Compound & Space group & Method & Computed min. direct gap [eV] \\
\hline
rhombohedral YScO$_3$ & R3c & evGW0@PBEsol & 6.737 \\